In the lab, Fe (Im-3m) shows a mean surface energy of 2.1 J/m² (generally measured just below the melting point). the bcc iron(111) surface (space group #229) (5.6 Å thin film) was studied in PBEsol, where its surface formation energy equals 3.23 J/m². the rutile hafnium oxide(110) surface (space group #136) (6.8 Å thin film) was studied in LDA, where its average distance from each atom to its closest neighbor equals 1.968 Å, its film thickness (nucleus to nucleus) equals 6.269 Å and its closest atom–atom distance equals 1.898 Å. I_Se (site 1 of 3) in W2Se3Te (space group #164) (1 out of 18) was studied in PBE+D3(BJ) (remark: doubtful: the moment doesn't fit the electron count, so bands are partly filled on this k-mesh), where its total spin moment per cell equals 0.604 μB and its largest local magnetic moment (spin contribution) equals 0.100 μB. Sn4S5Se3 (space group Pm) was studied in PBE+D3(BJ), where its hole effective mass m_h* harmonically averaged over directions equals 0.645 m0. Sn_Si in Ag2SrSi2 (space group #139) (1 out of 10) was studied in PBE, where its near-Fermi-level density of states (DOS, window half-width ≈ 0.4 eV) equals 0.320 states/eV per atom. The (100) surface of In2GaP3 (space group Imm2) (4.0 Å film) was studied in LDA, where its average distance from each atom to its closest neighbor equals 2.344 Å, its film thickness (nucleus to nucleus) equals 2.498 Å and its closest atom–atom distance equals 2.268 Å. Within PBEsol, the MoTi3CN(010) surface (space group #44) (8.4 Å thin film) is found to have a near-Fermi-level density of states (DOS, window half-width ≈ 0.2 eV) of 0.840 states/eV per atom. Hg4Zn4SeS3Te4 (space group Pm) was studied in PBE, where its ΔE_f equals -0.31 eV/atom. WMo3S8 (space group Pmm2) was studied in PBE0, where its calculated width of the largest electronic gap close to E_F equals 2.050 eV and its calculated HOMO-LUMO gap equals 2.050 eV. Within PBEsol, the GaAu(001) surface (space group #62) (9.5 Å thin film) is found to have a near-Fermi-level density of states (DOS, window half-width ≈ 0.2 eV) of 0.358 states/eV per atom. As measured, MgO (rocksalt, Fm-3m) has a band gap of 7.77 eV (300 K). Within HSE06@PBE, MgO (space group P42/mnm) is found to have a calculated width of the largest electronic gap close to E_F of 5.218 eV and a calculated HOMO-LUMO gap of 5.218 eV. Hf_Sc in ScKO2 (space group #166) (with 14.3% hafnium) was studied in PBEsol, where its lattice constant a equals 3.204 Å, its unit-cell edge length c equals 18.18 Å, its average bond length at the dopant site (6 nearest neighbors) equals 2.113 Å and its relative variation of the volume per atom equals 0.545 %.